DFT results

We ran r2SCAN+rVV10 on a Si atom (bonded to H and 3 C) of intact adsorbed SiHMe3 on amorphous HfO2 with 6.7 F per nm² (coverage 0.84 per nm²) (remark: one small patch, and a learned potential made the glass; the surface is metastable, as it has a lower form) and found that its bond length Si-H is 1.51 Å, its bond length Si-C is 1.86 Å and its height above the adsorbate-free surface's top heavy atom is -0.4 Å.
When a Si atom (in a molecule with no bond to the surface; bonded to H, 2 O and C) of intact adsorbed SiHMe(OEt)2 on α-cristobalite SiO2(101) with 4.9 single silanols per nm² (coverage 0.61 per nm²) is calculated with r2SCAN+rVV10, the bond length Si-H is 1.49 Å, the bond length Si-O is 1.65 Å, the bond length Si-C is 1.84 Å and the height above the adsorbate-free surface's top heavy atom is 2.3 Å.